DFT results

formula	symmetry	case	theory	remark	result
indium zinc oxide (amorphous, 1 In per 5 Zn)	-	Zn atom (bonded to 5 O; to 4 O without the defect; 3.63 Å from the defect) at an O vacancy (charge +2; the missing O was bonded to 4 Zn; nearest metals Zn at 2.1 Å, Zn at 2.4 Å, Zn at 2.5 Å, Zn at 3.1 Å and Zn at 3.2 Å)	r²SCAN	such values missed their lab check; a learned potential made the glass; includes a lasting rearrangement of the glass	electric quadrupole interaction constant C_Q(⁶⁷Zn) 18.9 MHz; EFG asymmetry parameter η 0.63
bare monoclinic HfO2(001)	-	surface O atom (bonded to 2 Hf, and to Si of the adsorbate; 0.2 Å below the adsorbate-free surface's top heavy atom; one of 2 alike) beside intact adsorbed Si2Cl6, coverage 0.95 per nm²	HSE06 ΔSCF on r2SCAN+rVV10 geometries	its lab check passed, but had no case like this; the surface is metastable, as it has a lower form; at best metastable, as a reacted form is lower	O 1s binding energy (referenced to the vacuum level of the adsorbate-free surface, calibrated to one measured line) 535.75 eV; oxygen 1s core-electron binding energy shift (ΔCEBE) from the same level in the substrate -0.29 eV
gallium zinc oxide (amorphous, 2 Ga per 1 Zn)	-	O atom (neighbours Ga at 1.92 Å (which has 4 O), Zn at 1.95 Å (3 O), Zn at 2.00 Å (4 O), Ga at 2.12 Å (5 O); 2.38 Å from the defect) at an O vacancy holding two H (charge 0; as two H on metals; the missing O was bonded to 2 Ga and 1 Zn; nearest metals Ga at 2.0 Å, Zn at 2.0 Å, Ga at 2.3 Å, Ga at 3.2 Å and Ga at 3.2 Å)	LAK ΔSCF on r2SCAN geometries	not checked against measurements; a learned potential made the glass	ΔBE(O 1s) relative to the O mean in the defect-free film 0.46 eV
elemental rhodium	Fm3̄m, No. 225	under uniaxial tension along [221], all other stress components relaxed	r²SCAN	this method missed its lab check; in r2SCAN an instability sets in before the peak	theoretical tensile strength, taken at the first true-stress peak 23.5 GPa; ideal strength to Young's modulus ratio 0.051
interstitial O₂ in amorphous Ga-Zn-O (Ga:Zn = 1:1)	-	located by a void, where at net charge 0 it sits as triplet molecular O₂, one end forming a 2.33 Å Zn–O bond and the other O free of metal bonds, electron chemical potential at the CBM, referred to gaseous O₂	HSE06 (relaxed in HSE06)	a learned potential made the glass; not checked against measurements, and a related check on crystals missed; without dispersion; one site in one model; includes a lasting rearrangement of the glass	defect formation energy E^f[X^q] for q = -2 -1.46 eV
Mn_ad on free-standing ML 2H-WS₂	-	-	rev-vdW-DF2	its spin or shape changed in this method; not checked against measurements	binding energy of the free neutral atom to the sheet (positive if bound) 0.64 eV
elemental ruthenium	P6₃/mmc, No. 194	Si_Ru + N_i defect complex, 96-atom host supercell	PBEsol on rescaled r2SCAN geometries	not checked against measurements; the interaction reaches far, so further shells and periodic images may matter	binding energy Eb in the most energetically favorable arrangement identified (positive values indicate attraction) 0.414 eV
sp²-bonded amorphous BN	-	reaction B-N + HBr → B-Br + H-N of one molecule with one B-N bond, breaking one 1.45 Å bond, chosen for its low saddle-point energy, between an attacked B with 3 N ligands and a leaving N linking 3 B at 112° and 115° to the bond	PBE0-D3(BJ) on r2SCAN+rVV10 geometries	the same calculation in r2SCAN+rVV10 missed its lab check on reaction energies; the glass is a bond-switching model; the molecule splits at another bond first; the attacked bond doesn't fully break	overall reaction energy from the free gas molecule and guest-free glass to the product (negative if downhill) -0.99 eV
wurtzite gallium mononitride	-	Pd(Ga), charge +1, spin 1, about C3v symmetry, nucleus: Pd with 4 N at 1.97 to 2.06 Å, part of the defect and with the most spin	HSE	transition-metal guests' couplings missed their lab check; the orbital term is left out, and may be large	Pd-105 anisotropic hf coupling b (A_parallel = a_iso + 2b) 21.0 MHz
intermediate in the aqueous oxidation of the Si-H bond of Si(SiH3)3-H (a cluster model of silicon) by HO2⁻	-	no further explicit waters, etchant at 1 mol/L, multistep oxidation; at this point: adduct	B3LYP-D4/C-PCM	-	Si–H(leaving group) distance 1.503 angstrom; internuclear separation R(Si–O) of the new bond 1.859 angstrom; ∠(new bond, bond to LG) 91 degrees
fluorinated bixbyite-phase Y₂O₃(111), surface F density 9.3 nm⁻²	-	etch step *YF3 + *O + HF(g) + HF(g) → *YF3-F + *O-H + HF(g) (HF splitting its H-F bond over YF3 and O, with a second HF as the proton's relay), in-plane cell area of 1.94 nm²	r2SCAN+rVV10	not checked against measurements; a better way to the gas may need less; the surface has many forms, and lower ones may exist	overall energy barrier (largest increase from any state to a subsequent one, including desorption) 1.46 eV
4H-carborundum	P6₃mc, No. 186	Mg(Si)–V(Si) pair, Si_k–Si_k site pair, M(q = 0) = 0 μ_B, M(q = -1) = 1 μ_B, with the q = -1 state metastable	r²SCAN	the same atoms are lower as another defect; the spin is unsure; may be a broken-symmetry spin state; such energies were too low in their lab check	vertical emission energy for radiative electron capture at charge state 0 1.04 eV; vertical electron photoionization energy of the defect in charge state -1 1.70 eV; vertical emission energy for recombination of a valence band hole with the defect in charge state -1 0.91 eV; vertical excitation energy from the VBM to the defect level, initial charge state 0 1.57 eV
the transition state of the gas-phase protolysis Mo(CH3O)Cl4 + CH3OH → Mo(CH3O)2Cl3 + HCl	-	doublet path	ωB97X-D3(BJ)	-	bond-breaking Mo···Cl distance 2.69 angstrom; bond order (Mayer) of the Mo–Cl bond undergoing cleavage 0.49; bond-breaking H···O distance 1.40 angstrom; bond order (Mayer) of the H–O bond undergoing cleavage 0.22; incipient Mo–O bond distance 1.94 angstrom; Mayer bond order (MBO) of the Mo–O bond being formed 0.76
amorphous In-Ga-Zn oxide (In:Ga:Zn = 2:1:3)	-	Zn atom (bonded to 4 O; 2.66 Å from the defect) at interstitial H (charge +1; as a hydroxyl; nearest metals Ga at 2.4 Å, Zn at 2.6 Å, Zn at 2.7 Å, In at 2.7 Å and Ga at 3.0 Å)	HSE06 on r2SCAN geometries	such values missed their lab check; a learned potential made the glass	electric quadrupole interaction constant C_Q(⁶⁷Zn) -23.3 MHz
IrSi	Pnma	Cd migration by the interstitial mechanism, axes b < a < c	r²SCAN	-	net Bader charge of the Cd atom in the transition state 0.07 e; magnetic moment of Cd at the transition state 0 μ_B; defect relaxation volume in the saddle-point configuration 26.0 Å³; minimum Cd-Si distance at the transition state 2.36 angstrom; minimum Cd-Ir distance at the transition state 2.59 angstrom
S-decorated V_O near the interface between amorphous Al₂O₃ and the (2̄01) face of β-Ga₂O₃	-	1.1 Å into the a-Al₂O₃ from interface 1	HSE	one site in one model; a lower structure may be missing; includes a wider rearrangement of the stack; not checked against measurements	binding energy Eb referenced to an isolated S atom, positive for a bound state, with the defect charge unchanged at +2 2.21 eV
Al on Si's site near the interface of SiO2 on Si(001) (model 3)	-	1.6 Å into the amorphous SiO2 from interface 2, at a site bonded to 4 O, Fermi level at the VBM of Si, against fcc Al and Si	HISS	one site in one model; a hybrid's energy for a metal is a doubtful reference; not checked against measurements	E^f (q = -1) 0.46 eV
gallium zinc oxide (amorphous, 1 Ga per 5 Zn)	-	O atom (bonded to 1 Ga and 3 Zn; 3.63 Å from the defect) at an O vacancy (charge +2; the missing O was bonded to 2 Ga and 1 Zn; nearest metals Zn at 2.3 Å, Ga at 2.9 Å, Ga at 2.9 Å, Zn at 3.0 Å and Zn at 3.2 Å)	r²SCAN	not checked against measurements; a learned potential made the glass; includes a lasting rearrangement of the glass; without the cell's charged background, about 0.2 eV higher per unit of positive charge; with the core hole its sign may differ	ΔEB(O 1s, initial state) with respect to the pristine-film O average 0.18 eV; O 1s BE shift (initial state only, same atom, defective minus pristine) 0.10 eV
Al(C₂H₅)F on the mixed aluminum/ruthenium-terminated RuAl (110) surface	-	-	r2SCAN+rVV10//rev-vdW-DF2	the same calculation in rev-vdW-DF2 missed its lab check; the slab's lower magnetic state isn't used	ΔEf [Al(s), CH₄(g), HF(g), H₂(g) reference] -1.76 eV
CHCHCCHCCH(ads) → CHCCHCCH(ads) + CH(ads) on Ir(100)	-	-	r2SCAN+rVV10//rev-vdW-DF2	not checked against measurements	ΔE of reaction with adsorbates at infinite separation -0.26 eV
gas-phase reaction Hf(CH3O)3Cp + SiH(NH2)3 → HfH(CH3O)2Cp + Si(NH2)3(OCH3)	-	second reactant: a molecular model of a hydride on nitride; surface modeled: silicon nitride	ωB97X-D3(BJ)	-	ΔSr(T = 298 K, P = 1 bar) 0.5 J/(mol K)
decomposition of surface-bound CH₃C(CH₂)CH₃ to surface-bound CH₃C(CH)CH₃ and hydrogen adatom on Ni(111)	-	-	rev-vdW-DF2	this method missed its lab check	activation energy (Ea) relative to the adsorbed reactant state 0.58 eV; transition-state energy relative to the gas-phase reactant -0.53 eV
V_O + 2H defect close to the orthorhombic Hf₀.₅Zr₀.₅O₂(100)/amorphous Al₂O₃ interface	-	0.0 Å into the a-Al₂O₃ from interface 1	r²SCAN	one site in one model; a lower structure may be missing; the passivant doesn't stay bonded at the defect; a nearby site is lower; a lower state of another sort isn't counted; its depth differs with its charge; not checked against measurements	binding energy (positive if bound) relative to 2 separate atoms of interstitial H 6.5 Å into the orthorhombic Hf0.5Zr0.5O2 (Fermi level at the VBM of orthorhombic Hf0.5Zr0.5O2) 0.38 eV
titanium disilicide	Cmcm, No. 63	freestanding [100]-oriented nanowire, 1.04 nm in diameter,, modeled as a periodic Ti₇Si₁₄ cell of 21 atoms	r²SCAN	not checked against measurements	per-atom excess energy E_exc vs. bulk (0 K) 0.643 eV/atom; effective surface energy γ_eff at 0 K (excess energy per nominal area) 1.88 J/m^2